Compound & Symmetry & System & Method & Remark & Result \\
\hline
GaMoOBr4 & C2, #5 & on the lattice of MoGaOCl4 & DFT-LDA & - & density of electronic states g(E) within roughly 0.2 eV on either side of the Fermi level 0.223 states/eV per atom; spin polarization near EF 37.91 %; highest spin moment of any atom 0.763 μ_B \\
Ti3NbCu2 & P4/mmm & on the lattice of Ti3NbPd2 & DFT-LDA & - & density of electronic states g(E) within roughly 0.2 eV on either side of the Fermi level 1.459 states/eV per atom; spin polarization near EF 4.34 %; highest spin moment of any atom 0.481 μ_B \\
ZnSnBaSb2 & Cmc21, #36 & at 2 GPa & DFT (PBEsol) & - & density of electronic states g(E) within roughly 0.2 eV on either side of the Fermi level 0.235 states/eV per atom \\
ordered Ga0.5Al1.5NAs & P3m1, #156 & on the lattice of GaAl3N2P2 & r2SCAN meta-GGA & - & density of electronic states g(E) within roughly 0.2 eV on either side of the Fermi level 0.065 states/eV per atom \\
ZnNi6Ta & P-6m2, #187 & - & HISS & - & density of electronic states g(E) within roughly 0.2 eV on either side of the Fermi level 0.214 states/eV per atom \\
ZnPd3 & Pm-3m, #221 & +1.5% biaxial strain in the (001) plane, other dimensions held & HSE06 hybrid DFT & - & density of electronic states g(E) within roughly 0.2 eV on either side of the Fermi level 0.767 states/eV per atom; Fermi velocity averaged over the Fermi surface 4.409 10⁵ m/s; E_strain 5.914 meV per atom; direction-averaged in-plane stress σip (positive for tension) 4.065 GPa \\
Ti4Ru & I4/m & on the lattice of Zr4Ru & optPBE-vdW & - & density of electronic states g(E) within roughly 0.2 eV on either side of the Fermi level 1.756 states/eV per atom \\
Ga2Cu2ScY & P-3m1, #164 & at 9 GPa & DFT (PBEsol) & - & density of electronic states g(E) within roughly 0.2 eV on either side of the Fermi level 0.497 states/eV per atom \\
W3Ta2C2N3 & P3m1, #156 & - & r2SCAN meta-GGA & - & density of electronic states g(E) within roughly 0.2 eV on either side of the Fermi level 0.197 states/eV per atom \\
Y2Fe4Si3Ge & Amm2 & +2.4% biaxial strain in the (001) plane, other dimensions held & HISS+SOC & - & density of electronic states g(E) within roughly 0.2 eV on either side of the Fermi level 0.365 states/eV per atom \\
VWTiC3 & P3m1, #156 & +1% biaxial strain in the (10-10) plane & r2SCAN meta-GGA & - & density of electronic states g(E) within roughly 0.2 eV on either side of the Fermi level 0.474 states/eV per atom; E_strain 4.056 meV per atom; direction-averaged in-plane stress σip (positive for tension) 6.490 GPa \\
RuTiC & Pmn21, #31 & - & BEEF-vdW & - & density of electronic states g(E) within roughly 0.2 eV on either side of the Fermi level 0.546 states/eV per atom \\
V5Mo2 & R-3m & on the lattice of Nb5Mo2 & HSE06 hybrid DFT & - & density of electronic states g(E) within roughly 0.2 eV on either side of the Fermi level 0.943 states/eV per atom \\
Hf3SiC & Cmcm & - & r²SCAN+rVV10 & - & density of electronic states g(E) within roughly 0.2 eV on either side of the Fermi level 0.467 states/eV per atom \\
ZnRhSr2 & R3m, #160 & - & r2SCAN meta-GGA & - & density of electronic states g(E) within roughly 0.2 eV on either side of the Fermi level 0.702 states/eV per atom; direction-averaged Drude plasma frequency 4.085 eV; ωp (basal plane) 4.239 eV; intraband plasma energy for polarisation parallel to the c axis 3.759 eV; (ρλ)_avg over directions 16.25 10⁻¹⁶ Ω m²; product of resistivity and electron mean free path in the ab plane 14.92 10⁻¹⁶ Ω m² \\
GeTe & Cmcm, #63 & - & DFT-LDA & doubtful: it relaxed to a cell whose proportions differ from the given one's by over 8% & density of electronic states g(E) within roughly 0.2 eV on either side of the Fermi level 0.230 states/eV per atom; Fermi velocity averaged over the Fermi surface 5.398 10⁵ m/s \\